Simulation summary

According to RPA@r²SCAN, PtPdAg4 [Pmmm] has an E<sub>form</sub> of -0.02 eV atom⁻¹.